Simulation summary

Ca2Cl8GeSn [P-1, No. 2] / DFT (LDA) (remark: doubtful: it includes the strain energy of another functional's geometry) / excess enthalpy over a mechanical mixture of C2/m CaSnCl4 and C2/m CaGeCl4 2.603 meV/atom